Calculated properties

We ran PET-OMat-S (machine-learned potential) on Al1 N4 Sc2 Y1 (#119) and found that its volume per atom is 11.8 Å³ per atom. We ran PBE+U on Ba2Nd2Fe4O11 (Cmmm) and found that its cell length a is 8.040 Å, its lattice parameter b is 15.72 Å and its c lattice constant is 3.945 Å. We ran vdW-DF-C09 on O6 Pb3 S1 (#63) (remark: doubtful: it includes the strain energy of another functional's geometry) and found that its heat of formation is -1.36 eV per atom. Experiment gives O6 Pb3 S1 (P21/m) a formation enthalpy of -334.4 kcal/mol (298 K). We ran r2SCAN+D3(BJ) on Mo2 S1 Se2 Te1 (#11) (+2.4% equibiaxial strain in (001)) and found that its distance from Te to its farthest first-shell neighbor is 2.735 Å and its strain perpendicular to the (001) plane is -1.679 %.